Computed values

Within rev-vdW-DF2, monoclinic B₃N₂As (space group C2/m, no. 12) is found to have a mean distance from the As site to its 3 nearest neighbours of 2.199 Å.

B2NAs (space group C2/m) was studied in rev-vdW-DF2, where its mean distance from the As site to its 3 nearest neighbours equals 2.157 Å.

Within PBE+D3(BJ), monoclinic As₂Sb₂Se₃Te₃ (space group Cm, no. 8) is found to have a mean distance from the As site to its 3 nearest neighbours of 2.631 Å.